Calculated properties

| Crystal | Method | Remark | Result |
|---|---|---|---|
| gas-phase reaction [Ti(CF3)4]2 → 2 Ti(CF3)4 | a collision-limit estimate on PBE0-D3(BJ) | not checked against measurements; the functionals disagree widely; a species has a lower, rearranged form; at the collision or kT/h limit | log10 of an upper bound on the high-pressure rate constant in s⁻¹ (300 °C) 13.1; log10 of an upper bound on the high-pressure rate constant in s⁻¹ (400 °C) 13.1 |
| gas-phase reaction TiMeCl3 → TiCl3 + Me | a collision-limit estimate on ωB97M-V//PBE0-D3(BJ) | not checked against measurements | log10 of an upper bound on the high-pressure rate constant in s⁻¹ (200 °C) -4.9; log10 of an upper bound on the high-pressure rate constant in s⁻¹ (300 °C) -1.0; log10 of an upper bound on the high-pressure rate constant in s⁻¹ (400 °C) 1.8 |
| gas-phase reaction PH2(OSiMe3) → PH2 + OSiMe3 | a collision-limit estimate on ωB97M(2)//PBE0-D3(BJ) | not checked against measurements | log10 of an upper bound on the high-pressure rate constant in s⁻¹ (200 °C) -24.6; log10 of an upper bound on the high-pressure rate constant in s⁻¹ (300 °C) -17.1; log10 of an upper bound on the high-pressure rate constant in s⁻¹ (400 °C) -11.8 |
| the gas-phase reaction InEt → In + Et | a collision-limit estimate on PBE0-D3(BJ) | not checked against measurements; spin-orbit coupling is treated only roughly | log10 of an upper bound on the high-pressure rate constant in s⁻¹ (200 °C) -3.7; log10 of an upper bound on the high-pressure rate constant in s⁻¹ (300 °C) -0.2; log10 of an upper bound on the high-pressure rate constant in s⁻¹ (400 °C) 2.2 |